Calculated properties

| Compound | System | Theory | Distance from the Y solute to the nearest Mo atom [Å] | Atoms-in-molecules (AIM) charge of the Y solute atom [e] | Site volume of the Y solute from Voronoi tessellation [Å^3] |
|---|---|---|---|---|---|
| grain-boundary Y in bcc Mo, S3 (111)[1-10] symmetric tilt boundary | most energetically favourable site, 1 impurity atom per 0.69 nm² | DFT-r2SCAN | 2.76 | 1.37 | 19.3 |